With r²SCAN, we obtain for Si: silicon with 2 P added and 3 Si removed, structure 47dc16 a relative energy (starting structure = 0) of -0.35 eV.

Calculations on HfO2: monoclinic HfO2 with 1 Ti and 2 H added, and 1 Hf removed, structure 8948a8 with r²SCAN yield a relative energy (starting structure = 0) of -2.50 eV.